First-principles data

When the V(O) defect in Ba4PtTi2O10 (space group Cmce, No. 64) (8f lattice site located at 0, 0.23, 0.35) is calculated with r²SCAN with HSE06 band edges (remark: further charges may be stable), the transition level above valence band (+2/+1) is 2.30 eV, the transition level below conduction band (+2/+1) is 1.41 eV, the transition level above valence band (+1/0) is 2.36 eV and the transition level below conduction band (+1/0) is 1.35 eV. When the Ni(In) defect in delafossite AgInO2 (space group R-3m, No. 166) is calculated with r²SCAN with HSE06 band edges, the transition level above valence band (+1/0) is 0.74 eV, the transition level below conduction band (+1/0) is 0.88 eV, the transition level above valence band (0/-1) is 1.21 eV and the transition level below conduction band (0/-1) is 0.41 eV. When the Cl(O) defect in MgZnO2 (space group P3m1, No. 156) (crystallographic site 1a located at 0, 0, 0.61) is calculated with r²SCAN with HSE06 band edges, the transition level above valence band (+1/0) is 3.46 eV and the transition level below conduction band (+1/0) is 0.08 eV. We ran r²SCAN with HSE06 band edges on the Pm(Ca) defect in olivine-type Ca2SiS4 (4c position, (x, y, z) = (0.23, 0.25, 0.48)) (remark: further charges may be stable; 4f levels left out) and found that its transition level above valence band (+1/0) is 3.37 eV and its transition level below conduction band (+1/0) is 0.88 eV. When the I(Se) defect in In6Se7 (space group P21/m, No. 11) (on the 2e position, fractional coordinates 0.16, 0.25, 0.49) is calculated with r²SCAN+rVV10 with HSE06 band edges (remark: further charges may be stable), the transition level above valence band (+1/0) is 0.30 eV and the transition level below conduction band (+1/0) is 0.00 eV. We ran hybrid DFT (HSE06) on the Ta(i) defect in SnTa2O6 (space group C2/c, No. 15) and found that its transition level above valence band (+1/0) is 2.49 eV and its transition level below conduction band (+1/0) is 0.55 eV. We ran hybrid DFT (HSE06) on the F(S) defect in DyPSe3S (space group P-1, No. 2) (remark: 4f levels left out) and found that its transition level above valence band (+1/0) is 0.80 eV, its transition level below conduction band (+1/0) is 1.33 eV, its transition level above valence band (0/-1) is 1.13 eV and its transition level below conduction band (0/-1) is 0.99 eV. We ran DD-RSH-CAM on the La(Hg) defect in MgHg2Se3 (space group Imm2, No. 44) and found that its transition level above valence band (+1/0) is 1.33 eV and its transition level below conduction band (+1/0) is 0.00 eV. When Cl on O's site next to Si on Al's site in α-Al2O3 (space group R-3c) is calculated with DFT (r2SCAN), the transition level above valence band (+2/0) is 5.32 eV and the transition level above valence band (0/-1) is 6.35 eV. When the Al(Mg) defect in Bi2MgSe4 (space group R-3m, No. 166) is calculated with r²SCAN+rVV10 with HSE06 band edges, the transition level above valence band (+1/0) is 1.20 eV and the transition level below conduction band (+1/0) is 0.00 eV. When the B(Ge) defect in GeSi7 (space group P-43m, No. 215) is calculated with hybrid DFT (HSE06), the transition level above valence band (0/-1) is 0.05 eV and the transition level below conduction band (0/-1) is 0.92 eV. We ran DD-RSH-CAM on O vacancy in Na5Nd4Si4O16F (space group I-4) (site 8g at 0.05 0.18 0.22) (remark: further charges may be stable; 4f levels left out) and found that its transition level above valence band (+2/0) is 5.42 eV and its transition level below conduction band (+2/0) is 3.02 eV. We ran DD-RSH-CAM on the V(O) defect in Bi3Al5O12 (space group Ia-3d, No. 230) (remark: further charges may be stable) and found that its transition level above valence band (+2/0) is 3.26 eV, its transition level below conduction band (+2/0) is 1.93 eV, its transition level above valence band (0/-2) is 3.68 eV and its transition level below conduction band (0/-2) is 1.51 eV. We ran r²SCAN with HSE06 band edges on the V(O) defect in Mg2OSe (space group Pmmn, No. 59) (remark: further charges may be stable) and found that its transition level above valence band (+2/+1) is 1.11 eV, its transition level below conduction band (+2/+1) is 2.46 eV, its transition level above valence band (+1/0) is 1.85 eV and its transition level below conduction band (+1/0) is 1.72 eV. We ran r²SCAN with HSE06 band edges on the H(i) defect in Ag2SiSe3 (space group P21/c, No. 14) and found that its transition level above valence band (+1/-1) is 0.85 eV and its transition level below conduction band (+1/-1) is 0.83 eV. We ran r²SCAN with HSE06 band edges on Al on Mg's site in Mg4CdS5 (space group I-4m2) (site 4e at 0 0 0.4) and found that its transition level above valence band (+1/0) is 3.65 eV and its transition level below conduction band (+1/0) is 0.09 eV.